Computed values

With hybrid DFT (HSE06), we obtain for a neutral S vacancy (site 1 of 3) in a sheet of Nb2RhS6 (45-atom cell, from the pure elements) (remark: doubtful: it includes the strain energy of another functional's geometry) a formation energy of 1.54 eV.

Calculations on a neutral gold antisite on the iridium site (Au_Ir) in tetragonal ScIrAu2 in P4/mmm, No. 123 (32-atom cell, from the pure elements) with DFT (PBEsol) yield a formation energy of 0.40 eV.

With DFT (r2SCAN), we obtain for a neutral silicon vacancy (V_Si) (site 2 of 4) in tetragonal Si7C3 in I-4m2, No. 119 (50-atom cell, C-rich) a formation energy of -2.96 eV.

With DFT (r2SCAN), we obtain for a neutral ruthenium antisite on the indium site (Ru_In) in tetragonal Ru2InSn in P4/mmm, No. 123 (32-atom cell, from the pure elements) a formation energy of 1.96 eV.

With r2SCAN-L, we obtain for a neutral sulfur vacancy (V_S) (site 2 of 3) in monoclinic NbWS3Te in Pm, No. 6 (36-atom cell, from the pure elements) (remark: doubtful: it includes the strain energy of another functional's geometry) a formation energy of 2.95 eV.

With hybrid DFT (HSE06), we obtain for a neutral magnesium vacancy (V_Mg) (next to 6 Mg, 4 Pt and 2 Zr) in orthorhombic Mg3ZrPt2 in Pmc21, No. 26 (24-atom cell, from the pure elements) (remark: doubtful: it includes the strain energy of another functional's geometry) a formation energy of 1.55 eV.

Calculations on a neutral titanium antisite on the hafnium site (Ti_Hf) in rhombohedral HfWTi3C5 in R3m, No. 160 (40-atom cell, from the pure elements) with DFT (r2SCAN) yield a formation energy of -0.02 eV.

With DFT (r2SCAN), we obtain for a neutral Ga-on-Pd antisite in Sc2Pd2Ga in Immm (30-atom cell, from the pure elements) a formation energy of 0.72 eV.

With vdW-DF-C09, we obtain for a neutral Pd vacancy (10-fold site) in Pd7ZnAs2Te2 in I4/mmm (24-atom cell, from the pure elements) (remark: doubtful: it includes the strain energy of another functional's geometry) a formation energy of 1.70 eV.

With DFT (PBEsol), we obtain for the neutral yttrium self-interstitial (Y_i) in monoclinic Y3Sc3In2N8 in Pm, No. 6 (32-atom cell, from the pure elements) a formation energy of 7.57 eV.

Calculations on the neutral nitrogen self-interstitial (N_i) in trigonal HfTa5N6 in P-3m1, No. 164 (48-atom cell, from the pure elements) with r2SCAN+D3(BJ)-ATM yield a formation energy of 2.94 eV.

Calculations on the neutral sulfur self-interstitial (S_i) in monoclinic Hg2Zn2S3Se in Cm, No. 8 (32-atom cell, from the pure elements) with hybrid DFT (HSE06) yield a formation energy of 1.78 eV.